First-principles data

We ran r2SCAN meta-GGA on RuGe2 [Cmce] and found that its unit-cell parameter a is 11.82 Å, its b-axis lattice constant is 5.724 Å, its c is 5.731 Å, its calculated density is 8.437 g/cc, its average nearest-neighbor distance ⟨dNN⟩ is 2.528 Å and its shortest Ge nearest-neighbour distance is 2.468 Å.
When an isolated sheet of MoSeTe (uniaxially strained in-plane by +1.5%, normal to a shortest lattice vector) is calculated with Stillinger-Weber (force field) (remark: without LO-TO splitting), the ω_max(Γ) is 379 1/cm.
When TiVGe2 [Cmmm] is calculated with revPBE (remark: doubtful: it includes the strain energy of another functional's geometry), the formation enthalpy is -0.2 eV atom⁻¹.
When MnPdCo2 [P4mm] (+1.5% uniaxial deformation along [001]) is calculated with GGA-PBE, the magnetic moment is 1.7 μB per atom.
We ran GGA-PBEsol on In2NAs [P-4m2] and found that its volume per atom is 21 Å³/atom.
When Fe [Im-3m] (initial structure: Fmmm) is calculated with DFT-LDA, the density of electronic states g(E) within roughly 0.2 eV on either side of the Fermi level is 1.033 states/eV per atom, the Fermi velocity averaged over the Fermi surface is 4.196 10⁵ m/s, the electron spin polarization in an energy window around EF is 33.56 %, the Hill-averaged shear modulus GH is 116.3 GPa, the aggregate Young's modulus Y (VRH) is 302.8 GPa and the elastic constant C11 is 359.3 GPa. As measured, it has a shear modulus of 81.6 GPa (293 K), a Young's modulus of 211 GPa (ferrite (bcc), 293 K, dynamic technique) and a C11 of 237 GPa (α, single crystal).
We ran PET-MAD-S 1.6 (machine-learned potential) on γ-Ge3N4 [Fd-3m] and found that its ΔE relative to P63/m is 112.3 meV/atom.
When Ag2Ga2SeS3 [P1] (ε_biax = +1.2% in the (001) plane) is calculated with SevenNet-l3i5 (machine-learned potential) (remark: doubtful), the volume per atom is 24 Å³/atom.
We ran DFT-LDA on PbWO5 [Pmm2] (at 8 GPa) and found that its volume per atom is 14 Å³/atom.
When SnSi5C6 [P3m1] is calculated with SevenNet-l3i5 (machine-learned potential), the volume per atom is 11 Å³/atom.
When Ti3Ta3Al2C4 [P3m1] is calculated with r2SCAN meta-GGA, the formation enthalpy is -0.8 eV atom⁻¹.
We ran PET-OMat-S (machine-learned potential) on an isolated sheet of MoTe2 (biaxially strained in plane by +1.2%) (remark: without LO-TO splitting) and found that its ω_max(Γ) is 289 1/cm.
We ran r2SCAN meta-GGA on cuprite Cu2O (ε_biax = -1.2% in the (111) plane) and found that its calculated minimum direct band gap is 0.748 eV. In the lab, unstrained Cu2O (cuprite, Pn-3m) shows a band gap of 2.1 eV.
When AlB5As6 [Amm2] is calculated with GFN1-xTB (tight binding) (remark: doubtful: it relaxed to a cell whose proportions differ from the given one's by over 8%), the volume per atom is 17 Å³/atom.
We ran r2SCAN meta-GGA on Be3In [P-6m2] and found that its density of electronic states g(E) within roughly 0.2 eV on either side of the Fermi level is 0.298 states/eV per atom and its Fermi velocity averaged over the Fermi surface is 8.758 10⁵ m/s.
We ran DFT-LDA on Re2B [I4/mcm] and found that its volume per atom is 11 Å³/atom.